Calculated properties

| formula | symmetry | case | measured | theory | remark | result |
|---|---|---|---|---|---|---|
| H2MnSeO5 | C2/c | Bi_Mn center, 1 of 4 replaced | - | PBEsol | not the ground state; doubtful: the cell isn't fully relaxed | cell spin magnetic moment 14 μ_B; highest spin moment of any atom 4.062 μ_B |
| SrGeF | C2/m | - | - | HSE06 | - | cell parameter a 7.078 Å; cell length b 4.089 Å; c lattice constant 9.038 Å; mass density 4.716 g/cm^3; avg. NN distance rNN 2.533 Å; average distance d_avg from Ge to the 3 nearest atoms 2.566 Å |
| intermetallic La2AuIn8 | P4/mmm | Gd_La center, 1 of 8 replaced | - | PBEsol | - | substitution energy 0.22 eV |
| Cu3SbSe4 | P-43m | V_Cu^{0} center, cell size N_atoms = 32 | - | HSEsol | - | electronic density of states near the Fermi level (within about 0.4 eV) 0.308 states/eV per atom |
| ordered Si0.5Ge0.5 | P-6m2 | (0001) facet, 12.9 Å film with H-terminated surfaces | - | HSE06@PBE | - | ionization potential (IP) 4.64 eV |
| silver mercury indium sulfide AgHg2InS4 | Cm | - | - | r2SCAN | - | atomic volume 25.4 A^3/atom |
| intermetallic MnIr3 | Pm-3m | (111) facet, 6.5 Å thick layer | - | vdW-DF-cx | - | work function 4.97 eV |
| kotulskite (PdTe) | P63/mmc | (10-10) surface, 10.8 Å film | - | LDA | - | work function 4.91 eV |
| La4SbSe2S | Imma | neutral La vacancy (next to 2 S, 1 Sb and 3 Se), 32-atom cell, from the pure elements | - | SevenNet-0 (machine-learned potential) | - | formation enthalpy 2.16 eV |
| intermetallic Fe3CoPtNi | P4mm | - | - | PET-OMat-S (machine-learned potential) | without LO-TO splitting | maximum zone-center phonon frequency (no LO-TO splitting) 257 1/cm |
| MgSnSi2O6 | C2/c | (001) facet, 5.1 Å thick layer | - | LDA | - | calculated band gap 4.31 eV |
| Co2Zn2Ga | P4/mbm | (100) surface, 8.8 Å film | - | HISS | - | calculated band gap 0.00 eV |
| intermetallic BaMg5Ga2 | Immm | - | - | PET-MAD-S 1.6 (machine-learned potential) | - | formation energy from the elements -0.27 eV/atom |
| lanthanum orthovanadate | I41/a | Cl_O center, 6.25% Cl doping | - | HSE06 | - | cell parameter a 5.283 Å; c lattice constant 12.02 Å; average distance from the dopant site to its nearest neighbor 2.400 Å; relative change in volume per atom 4.430 % |
| manganese nickel selenide MnNiSe2 | P-3m1 | (10-10) facet, 6.3 Å thick layer | - | r²SCAN+rVV10 | - | net spin moment 1.47 Bohr magnetons per atom |
| MgLa3Pt2AuIn2 | Amm2 | Hg substituting for In, 1 in 8 | - | r2SCAN | - | electronic density of states near the Fermi level (within about 0.4 eV) 0.611 states/eV per atom |
| intermetallic Au3Ag2 | I4/mmm | - | - | r²SCAN+SOC | doubtful | electronic density of states near the Fermi level (within about 0.2 eV) 0.291 states/eV per atom |
| B1 strontium monoxide | - | Ce_Sr center, 1 of 16 replaced | undoped SrO (Fm-3m): band gap 5.7 eV | B1WC | doubtful: the moment doesn't fit the electron count, so bands are partly filled on this k-mesh | calculated largest energy gap near the Fermi level 2.800 eV; calculated highest occupied to lowest unoccupied eigenvalue gap 0.000 eV; cell spin magnetic moment 1 μ_B; highest spin moment of any atom 0.959 μ_B |
| hafnium cobalt germanide HfCoGe | Pnma | (001) facet, 14.2 Å thick layer | - | SevenNet-0 (machine-learned potential) | - | specific surface energy 1.94 J/m² |
| YNi2Zn | Pmma | (001) surface, 19.6 Å film | - | PBEsol | - | electronic density of states near the Fermi level (within about 0.2 eV) 0.655 states/eV per atom |
| L12 PtNi3 | Pm-3m | (111) surface, 4.2 Å film | - | r2SCAN | - | net spin moment 0.79 Bohr magnetons per atom |
| intermetallic Co6Ni3Cu | Amm2 | V_Ni^{0} center (next to 8 Co, 2 Cu and 2 Ni), 30 atoms per supercell, pure elements as reference | - | PBEsol | - | formation enthalpy 1.85 eV |
| FrCuF3 | I4/mcm | - | - | r2SCAN | - | cell parameter a 6.652 Å; c lattice constant 7.868 Å; mass density 6.555 g/cm^3; avg. NN distance rNN 2.121 Å; shortest interatomic distance 1.843 Å |
| intermetallic BaMgAu2Zn | I-4m2 | - | - | PBEsol | - | B0 59 GPa |
| iron cobalt nickel boride FeCo4Ni3B4 | Amm2 | - | - | HSE06 | - | electronic density of states near the Fermi level (within about 0.4 eV) 0.254 states/eV per atom; spin polarisation of the electronic states near the Fermi level -21.95 %; highest spin moment of any atom 3.075 μ_B |
| intermetallic Nb6VAl | Pm-3 | Mo_V center, 1 of 4 replaced | - | PBEsol | - | electronic density of states near the Fermi level (within about 0.4 eV) 0.987 states/eV per atom |
| intermetallic VCuGa2 | P4/mmm | neutral vanadium antisite on the Cu site, 32 atoms per supercell, pure elements as reference | - | PET-OMat-S (machine-learned potential) | - | formation enthalpy 0.63 eV |
| Zn2PN3 | Cmc21 | As substituting for N (next to 1 P), 1 in 18 | - | r2SCAN | - | substitution energy 3.45 eV |
| intermetallic Pd2AuBi | Fm-3m | Si_Bi center, 1 of 8 replaced | - | r2SCAN | - | cell parameter a 6.599 Å; average distance from the dopant site to its 8 nearest neighbors 2.546 Å; relative change in volume per atom -1.451 % |
| Y2Ir4Ge3Si | P-4m2 | V_Ir^{0} center (site 3 of 3), 30 atoms per supercell, pure elements as reference | - | LDA | doubtful: it includes the strain energy of another functional's geometry | formation enthalpy 1.59 eV |
| hafnium zirconium nitride Hf2Zr2N3 | C2/m | - | - | r2SCAN | - | atomic volume 13.5 A^3/atom |
| strontium gallium oxide Sr3GaO | Pm-3m | Sr_Ga^{0} center, cell size N_atoms = 40 | - | HISS | - | electronic density of states near the Fermi level (within about 0.4 eV) 0.469 states/eV per atom |